Calculated properties

Task: estimate the r2SCAN result for Zr2Ir3Si5 (space group Ibam).
Answer: worst-axis resistivity scaling figure of merit ρ0 × λ 76.7 ×10⁻¹⁶ Ω m²

Q: What does r2SCAN give for Pd₄YSi₂ (space group P4₂/mnm)?
A: The worst-axis resistivity scaling figure of merit ρ0 × λ is 17.6 ×10⁻¹⁶ Ω m².

Task: estimate the r2SCAN result for Al₂ZnNb (space group P4/mmm).
Answer: worst-axis resistivity scaling figure of merit ρ0 × λ 11.6 ×10⁻¹⁶ Ω m²

Q: What does r2SCAN give for Ru₃Nd₂Ge₅ (space group Ibam)?
A: The worst-axis resistivity scaling figure of merit ρ0 × λ is 167 ×10⁻¹⁶ Ω m².

Q: What does r2SCAN give for Pt₃MgB (space group R3̄m)?
A: The worst-axis resistivity scaling figure of merit ρ0 × λ is 30.2 ×10⁻¹⁶ Ω m².

Task: estimate the r2SCAN result for Na3Sr7Pt2 (space group Cmmm).
Answer: worst-axis resistivity scaling figure of merit ρ0 × λ 48.5 ×10⁻¹⁶ Ω m²

Task: estimate the r2SCAN result for ZnAg₁₂Mg₃ (space group P4/mmm).
Answer: worst-axis resistivity scaling figure of merit ρ0 × λ 10.6 ×10⁻¹⁶ Ω m²

Task: estimate the r2SCAN result for MnAu2 (space group I4/mmm).
Answer: worst-axis resistivity scaling figure of merit ρ0 × λ 11.7 ×10⁻¹⁶ Ω m² and transport spin polarisation 47 %